{"formula": "InAl3PAs3", "sg": "P3m1", "case": "(11-20) surface, 10.1 Å film", "xc": "HISS", "conduction band minimum below the vacuum level [eV]": 3.65}
{"formula": "ordered Sc₀.₁₂₅In₀.₁₂₅Al₀.₇₅N", "sg": "C2/m", "xc": "DFT-LDA", "remark": "doubtful: it includes the strain energy of another functional's geometry", "formation energy [eV/atom]": -1.63}
{"formula": "Pt2AgTe3", "sg": "P-3m1", "case": "(0001) surface, 5.2 Å film", "xc": "DFT (PBEsol)", "ionization potential [eV]": 4.69}
{"formula": "Zr5CuSb3", "sg": "P63/mcm", "case": "neutral Zr-on-Cu antisite, 36-atom cell, from the pure elements", "xc": "SevenNet-0 (machine-learned potential)", "formation energy E_f [eV]": 1.42}
{"formula": "Cu₃PdLa₂As₄", "sg": "P-4m2", "case": "neutral O at an interstitial site (Oᵢ), supercell size: 30 atoms", "xc": "DFT (r2SCAN)", "electronic density of states near the Fermi level (within about 0.4 eV) [states/eV per atom]": 0.287}
{"formula": "Au₄Si", "sg": "C222₁", "case": "(100)-oriented surface, 11.7 Å thick layer", "xc": "hybrid DFT (HSE06)", "electronic density of states near the Fermi level (within about 0.2 eV) [states/eV per atom]": 0.152}
{"formula": "Bi₄Sb₂SeTe₈", "sg": "Cm", "xc": "r2SCAN+D3(BJ)", "formation energy [eV/atom]": -0.23}
{"formula": "CaH4SeO6", "sg": "C2/c", "case": "neutral O vacancy (next to 1 Se), 24-atom cell, from the pure elements", "xc": "hybrid DFT (HSE06)", "formation energy E_f [eV]": 1.18}
{"formula": "ZnBeSe₂", "sg": "P-4m2", "case": "I-on-Se substitution (I_Se), 1 of 16 replaced", "xc": "PET-OMat-S (machine-learned potential)", "substitution energy [eV]": 1.74}
{"formula": "ordered Hf₀.₅Ti₀.₅WSi₂", "sg": "Pm", "case": "Sb-on-Si substitution (Sb_Si) (site 1 of 4), 1 of 16 replaced", "xc": "hybrid DFT (HSE06)", "substitution energy [eV]": 2.39}
{"formula": "C40 chromium disilicide", "case": "Y-on-Cr substitution (Y_Cr), 1 of 9 replaced", "xc": "DFT (r2SCAN)", "remark": "doubtful", "substitution energy [eV]": 3.57}
{"formula": "Fe₂MoV₅", "sg": "I4/mmm", "case": "W-on-Mo substitution (W_Mo), 1 of 4 replaced", "xc": "DFT (r2SCAN)", "electronic density of states near the Fermi level (within about 0.4 eV) [states/eV per atom]": 0.659}
{"formula": "ordered Mg₀.₅Cd₀.₅S₀.₅Se₀.₅", "sg": "P3m1", "case": "(11-20)-oriented surface, 8.3 Å thick layer", "xc": "hybrid DFT (HSE06)", "theoretical E_gap [eV]": 3.27}
{"formula": "Al₅Ni₄Ta", "sg": "P4/mmm", "case": "(110)-oriented surface, 4.0 Å thick layer", "xc": "hybrid DFT (HSE06)", "electron work function [eV]": 4.59}
{"formula": "RbNa2Au3Sb2", "sg": "R-3m", "xc": "DFT (r2SCAN)", "remark": "doubtful", "effective mass of electrons [m0]": 0.22}
{"formula": "SrCaSi", "sg": "F-43m", "case": "neutral Ca-on-Sr antisite, 24-atom cell, from the pure elements", "xc": "SOGGA", "formation energy E_f [eV]": -0.11}
{"formula": "ruthenium dioxide", "sg": "P4₂/mnm", "case": "Br-on-O substitution (Br_O), 1 of 16 replaced", "xc": "MS2", "remark": "doubtful: it includes the strain energy of another functional's geometry", "substitution energy [eV]": 4.19}
{"formula": "Zn₂Ag₃Sc", "sg": "P6₃/mmc", "xc": "DFT (r2SCAN)", "cell parameter a [Å]": 4.507, "unit-cell edge length c [Å]": 11.72}
{"formula": "SnGeTe₃", "sg": "Ima2", "case": "(010)-oriented surface, 6.3 Å thick layer", "xc": "hybrid DFT (HSE06)", "electron work function [eV]": 5.05}
{"formula": "InSc₂LuYN₅", "sg": "C2", "xc": "DFT (r2SCAN)", "remark": "doubtful", "effective mass of electrons [m0]": 0.41}
{"formula": "MnVP2O8F2", "sg": "P-1", "xc": "PBEsol+DMFT", "largest local d moment surviving at long times in the paramagnet [μ_B]": 3.921, "largest equal-time local magnetic moment of any d shell [μ_B]": 4.003}
{"formula": "SnVNbTi", "sg": "F-43m", "case": "(110)-oriented surface, 9.1 Å thick layer", "xc": "DFT (r2SCAN)", "remark": "doubtful", "surface energy γ [J m⁻²]": 1.81}
{"formula": "BiPtSb", "sg": "P2₁3", "case": "neutral Pt-on-Bi antisite defect (Pt_Bi), supercell size: 24 atoms", "xc": "DFT (r2SCAN)", "average outward displacement of the defect's nearest neighbors [Å]": -0.098, "maximum atomic displacement in the host lattice [Å]": 0.327}
{"formula": "LiSeAsS", "sg": "Cm", "case": "(010)-oriented surface, 5.3 Å thick layer", "xc": "hybrid DFT (HSE06)", "theoretical E_gap [eV]": 1.77}